monoclinic Ag₂B₂TeSe₃ in C2, #5 by HSE06 -> highest zone-centre vibration of the computed cell 597.9 cm⁻¹
NbNiGa in F-43m by PBEsol -> highest zone-centre vibration of the computed cell 272.6 cm⁻¹
monoclinic V₂MgS₅O in Cm, #8 by PET-OMAD-S (machine-learned potential) -> highest zone-centre vibration of the computed cell 563.6 cm⁻¹
MgZnO2 in P4/mmm by PBEsol -> highest zone-centre vibration of the computed cell 540.8 cm⁻¹